Pm-3m VIr3(110) on I-42d CuInS2(110); r2SCAN+rVV10 (remark: this method failed a lab check: work of separation); interfacial work of separation 2.94 J/m^2